Simulation summary

RPBE//rev-vdW-DF2 predicts that Ru(0001) with adsorbed CHCHCHC(CH)CHC (remark: the same calculation in rev-vdW-DF2 missed its lab check) has an energy of formation from CH₄(g) and H₂(g) of 8.66 eV.